Calculated properties

hydroxylated (101) face of α-cristobalite SiO₂ with 4.9 OH nm⁻² present as single silanols, band of the O-H stretch of hydrogen-bonded OH bonded to Si (one mode per cell) at the reacting site before the step O-HfCl2(OH)* + H2O → O-HfCl(OH)2* + HCl (earlier: HfCl4 binds at O-H and loses Cl as HCl, then H2O replaces the grafted group's Cl with OH, releasing HCl), slab model with a cell area of 1.6 nm² | rev-vdW-DF2 | average length of the stretching bonds: 0.991 Å